Calculated properties

beta-Ga2O3, beryllium-for-gallium substitution adjacent to a magnesium-for-gallium substitution (Be(Ga)–Mg(Ga)), charge -1, spin 1/2, on the Ga site with 4 O at a mean 1.84 Å and the Ga site with 6 O at a mean 2.00 Å, about C1 symmetry, nucleus: O with 3 Ga at 1.86 to 1.96 Å, 2.61 Å from the atom with the most spin
functional: DFT-HSE06
Np↑ − Np↓ in the atom's PAW sphere: 0.077 electrons

W(001)/o-Hf0.5Zr0.5O2/W(001) capacitor with an excess of 6.0 O/nm², W atom (bonded to 2 O at 2.05 to 2.07 Å and 6 W at 2.69 to 3.23 Å; bonded to the added O; in the electrode's outer plane that the polarization points towards) at interstitial O (1.9 Å into the orthorhombic Hf0.5Zr0.5O2 from the electrode's outer plane that the polarization points towards) in a stack
functional: PBEsol ΔSCF on r2SCAN geometries
remark: atoms' shifts narrowly missed their lab check; one small model of the interface; the stack has a lower, rebuilt form; includes a wider rearrangement of the stack
defect-induced shift in the W 4f binding energy of the same atom: 0.41 eV
W 4f chemical shift due to initial-state effects, relative to the same atom in the defect-free system: 0.41 eV
ΔEB^final(W 4f), screening term only, vs. the same atom without the defect: 0.00 eV

zinc-blende GaAs, antisite arsenic on the gallium sublattice adjacent to a copper-for-gallium substitution (As(Ga)–Cu(Ga)), energetically preferred configuration in each charge state
functional: DD-r2SCAN
relaxation volume ΔV_rel of the 0 charge state: -1.7 Å^3
biaxial strain coefficient of the formation energy, (001) plane, tensile strain positive, charge state q = 0: 9 meV/%
dE_f/dε for uniaxial stress ∥ [110] (ε > 0 in tension, q = 0, min. over orientations): 4 meV/%
strain derivative of the defect formation energy for uniaxial stress along [110] (tensile strain positive), charge state 0, maximum over defect orientations: 4 meV/%

amorphous In-Zn mixed oxide with a molar In-to-Zn ratio of 2:1, O atom (bonded to 4 In and 1 Zn; 3.48 Å from the defect) at interstitial H (charge +1; as a hydroxyl; nearest metals In at 2.6 Å, In at 2.6 Å, In at 2.6 Å, In at 2.7 Å and Zn at 2.8 Å)
functional: HSE06 on r2SCAN geometries
remark: such values missed their lab check; a learned potential made the glass; includes a lasting rearrangement of the glass
¹⁷O quadrupole coupling constant (C_Q): -1.92 MHz

α-cristobalite SiO2(101) with 4.9 single silanols per nm², reaction O-GaMe2* + N2O → O-GaMe(OMe)* + N2 (oxidant's insertion; following O-H* + GaMe3 → O-GaMe2* + CH4; the grafted Ga is bonded to one O and one OH of the surface), 1.63 nm² cell
functional: transition-state theory on rev-vdW-DF2//r2SCAN+rVV10
remark: not checked against measurements
decadic logarithm of the rate of passage over the barrier (s⁻¹ per empty site) starting from gas at 1 Torr and 100 °C: -19.3
decadic logarithm of the rate of passage over the barrier (s⁻¹ per empty site) starting from gas at 1 Torr and 200 °C: -14.6
decadic logarithm of the rate of passage over the barrier (s⁻¹ per empty site) starting from gas at 1 Torr and 300 °C: -11.5
decadic logarithm of the rate of passage over the barrier (s⁻¹ per empty site) starting from gas at 1 Torr and 400 °C: -9.3
log10(kf/s⁻¹) at 100 °C starting from the adsorbed pre-reaction complex: -12.2
log10(kf/s⁻¹) at 200 °C starting from the adsorbed pre-reaction complex: -7.0

amorphous oxide with a metal composition of In:Ga:Zn = 2:3:1, O atom (bonded to 1 In, 1 Ga and 1 Zn at 1.88 to 2.12 Å), pristine, quenched model 3
functional: DFT-r2SCAN
remark: such values missed their lab check; a learned potential made the glass
¹⁷O quadrupole coupling constant (C_Q): -3.60 MHz
quadrupolar asymmetry: 0.85

MFM capacitor at V = 0 (film: Pca21 ZrO2 (001), both electrodes: Mo (110)), 8 cation planes thick, bcc Mo strained to fit the film, abrupt single-domain model, polarization counted from cubic fluorite, with 1/2 H added for each outermost cation at its top interface, at the top electrode
functional: TASK on r2SCAN+rVV10 geometries
remark: the same calculation in r2SCAN+rVV10 missed its lab check; includes any change in the interface's bonding
n-type Schottky barrier for P away from the electrode relative to P toward it: 0.26 eV

interstitial B in the W(110) subsurface, most stable subsurface site at depths of 2.15 to 4.3 Å, 1.8 B per nm²
functional: BEEF-vdW on rescaled rev-vdW-DF2 geometries
remark: the same calculation in rev-vdW-DF2 missed its lab check on pure metals
boron absorption energy (gas reference: BH3 minus 3/2 H2, negative for exothermic uptake): 1.08 eV
ΔE relative to on-surface B: 2.12 eV

Cl-terminated Si(100)-(2×1) (one Cl per dimer atom), etch step (*Si)2(*SiCl)SnCl → the surface without it + SnCl2(g) (SnCl2 leaving, with its neighbour's Cl; Sn in place of the reacting Si atom), simulation cell of 1.18 nm²
functional: r2SCAN+rVV10
remark: for the first to leave a perfect terrace; other bonds change too
outward surface dipole change per cell from before to after the step, with any gas-phase product removed: 0.13 e Å

Ge4SeS3 (P-1), K on Ge's site, an ordered alloy, on the 2i site with 3 S neighbours at a mean 2.44 Å
functional: DD-RSH-CAM + a hydrogenic model with r2SCAN's band mass
remark: this method missed its lab check
ε(0/−) − Ev: 0.04 eV
Ec − ε(0/−): 1.53 eV

amorphous oxide with a metal composition of In:Ga:Zn = 1:1:4, In atom (bonded to 5 O at 2.08 to 2.22 Å), pristine, quenched model 5
functional: HSE06 on r2SCAN geometries
remark: such values missed their lab check, which had only other elements; a learned potential made the glass
¹¹⁵In nuclear quadrupole coupling constant (C_Q): -220 MHz

m-HfO2, carbon-for-oxygen substitution adjacent to a lanthanum-for-hafnium substitution (C(O)–La(Hf)), on O bonded to 3 Hf at 2.08 Å on average, magnetization 0 μB per cell at charge +3 and 1 μB per cell at charge +2
functional: HSE06 + one-dimensional multiphonon theory
remark: it has rearranged away from the named sites; from an extrapolated curve; other routes probably dominate; depends on where the coupling is taken; such values missed their lab check badly, and real capture can be far faster
direct NMP electron capture cross section, 300 K, charge state +3: 1.2e-21 cm²
direct NMP electron capture cross section, 150 K, charge state +3: 5.7e-22 cm²
direct NMP electron capture cross section, 450 K, charge state +3: 4.1e-21 cm²
electron capture coefficient Cn at 300 K by direct multiphonon capture, initial charge state +3: 1.1e-14 cm³/s
activation energy of the electron capture cross-section near 300 K, charge state +3: 0.06 eV

amorphous Ga-Zn oxide (Ga:Zn = 1:1), O atom (neighbours Ga at 1.89 Å (which has 4 O), Ga at 1.89 Å (4 O), Zn at 2.09 Å (5 O), Zn at 2.16 Å (4 O)), defect-free, quenched sample 5, 1 eV broadening, energy scale calibrated to ZnO's measured peak
functional: r2SCAN with half a core hole
remark: not checked against measurements; a learned potential made the glass
maximum cross-section σ_max of the 1st of 2 O K-edge absorption peaks: 1.48 Mb
O K-edge absorption cross section at the 2nd of 2 peaks: 0.59 Mb

bare Si0.5Ge0.5(100) slab with surface dimers buckled in a p(2 × 2) pattern, Cl atom (bonded to Si; Cl-Si 2.11 Å; one of 4 alike) of intact adsorbed Si2Cl6, θ = 0.82 nm⁻²
functional: HSE06 ΔSCF on r2SCAN+rVV10 geometries
remark: its lab check passed, but had no case like this; one random arrangement of the alloy; at best metastable, as a reacted form is lower
Cl 2p3/2 binding energy (referenced to the vacuum level of the adsorbate-free surface, calibrated to one measured line): 203.97 eV

hydroxylated hexagonal La2O3(0001), with 10.0 OH per nm², band of the bend of OH bonded to three La (mixed with the antisymmetric La-O stretch of O bonded to Hf and three La; skeletal bend at La bonded to eight O; the 4th highest in wavenumber of 4 such; one mode per cell) at the reacting site before the step O-H* + O-HfCl3* → (O)2HfCl2* + HCl (earlier: HfCl4 binds at O-H and loses Cl as HCl), 1.2 nm² cell
functional: DFT-PBEsol
remark: not checked against measurements; one of several forms of this termination; less sure, as it couples to atoms that were held
absolute IR intensity A per cell (E-field perpendicular to the surface): 0.9 km/mol

intermediate in the aqueous cleavage of the Si-Si bond of Si(SiH3)2F-SiH3 (a cluster model of silicon) by OH⁻ with N(CH3)4⁺, 3 further explicit waters, etchant at 1 mol/L, its parts already together, associative path; at this point: adduct
functional: B3LYP-D4/C-PCM
silicon–silicon separation along the bond to the leaving group: 2.349 Å
new-bond length d(Si–O): 1.837 Å
bond angle between the newly attached and departing groups: 93 °

perovskite SrZrO3 supercell of 8 formula units with 2 Zr replaced by Y and 1 O removed, most stable configuration found, stress-free, Pm symmetry, pseudocubic setting (a ≤ b ≤ c)
functional: DFT (LDA)
remark: the same calculation in r2SCAN+rVV10 missed its lab check; the cell is polar, so this may be a frozen ferroelectric's response
wavenumber of the soft transverse optical phonon polarised along a: 63 1/cm
soft phonon frequency for polarization along b: 217 1/cm
c-axis soft-mode frequency: 66 1/cm
fraction of the a-axis ionic permittivity due to the soft mode: 0.20
soft-mode share of the b-axis lattice permittivity: 0.21
fraction of the c-axis ionic permittivity due to the soft mode: 0.14

a Ga vacancy near the interface of HfO2 on GaN(0001), 6.1 Å into the GaN from interface 1, the Ga face, (0001), of GaN against HfO2, at a site bonded to 4 N, Fermi level at the VBM of GaN, against α-Ga
functional: HISS
remark: one site in one model; a hybrid's energy for a metal is a doubtful reference; not checked against measurements
ΔHf (q = 0): 8.01 eV
ΔHf (q = -1): 9.82 eV

clean Ru(0001), band of the rock of CH3 bonded to three Ru (2 modes per cell) at the reacting site after the step NMe2* → NMe* + CH3* (earlier: NMe2 is adsorbed alone), in-plane cell area of 1.0 nm²
functional: DFT-PBEsol
remark: not checked against measurements; the product may have lower forms
absolute IR intensity A per cell (E-field perpendicular to the surface): 0.0 km/mol

Al adsorbed on free-standing single-layer GaTe
functional: rev-vdW-DF2
favored charge state with the Fermi energy at the gap centre: 1 e

CH3N(C)CH2CH(CH3)O* + O* → CH3N(C)CH2C(CH3)O* + OH* on Ni(111)
functional: rev-vdW-DF2
remark: this method missed its lab check
activation energy relative to the separately adsorbed reactants: 1.63 eV

the reaction Ni(CH2CHCH2)(Cp)* → Ni(cyclo[CCHCHCHCH])(CH2CHCH2)* + H* on Ni/Si-terminated NiSi(111) precovered with 7.8 Ni per nm², 1.16 nm² cell
functional: optB88-vdW//rev-vdW-DF2
remark: the same calculation in rev-vdW-DF2 missed its lab check on clean surfaces' barriers
transition-state energy referenced to the vapor-phase reactant: -2.74 eV

MgZnO2, Pmc2₁ phase, with 6.25% of Zn replaced by Ga (1.3 × 10^21 cm^-3), long-range-ordered alloy, regularly spaced neutral dopants, constrained to the pristine r2SCAN cell, no SO coupling
functional: HSE06 on r2SCAN geometries
remark: not checked against measurements
electron–dopant coupling strength (RMS matrix element × cell volume, Δk = 0.74 Å⁻¹, 1.26 eV from the CB edge): 54 eV Å³

GeTe (No. 160), polar rhombohedral structure, in biaxial tension in (10-10), equal strains in the plane, free along its normal
functional: DFT-r2SCAN
remark: past the first instability in r2SCAN
strain along the plane normal under 6% biaxial strain: -3.5 %
strain along the plane normal under 8% biaxial strain: -4.8 %
strain along the plane normal under 10% biaxial strain: -6.1 %
strain along the plane normal under 12% biaxial strain: -7.5 %
strain along the plane normal under 14% biaxial strain: -9.0 %
strain along the plane normal under 16% biaxial strain: -10.4 %